formula & case & method & remark & lowest segregation energy E_seg,min with respect to the most stable solute site in bulk W (negative if bound) [eV] \\
\hline
Ta at the Σ3 (112)[1-10] symmetric tilt grain boundary (coherent twin) in bcc W & number of solute atoms per unit GB area = 1.36 nm⁻² & PBEsol & the same calculation in r2SCAN missed its lab check; the solute's site lies off the boundary plane & 0.04 \\